DFT (r2SCAN) run on hexagonal Ga1 Ir1 Zn2 (space group P63/mmc, hexagonal) finished: modulus of rigidity = 44.9 GPa, E = 122 GPa, Poisson's ratio = 0.36, density = 10.6 g/cm^3, modulus of hydrostatic compression = 141 GPa, Ranganathan–Ostoja-Starzewski anisotropy index = 0.17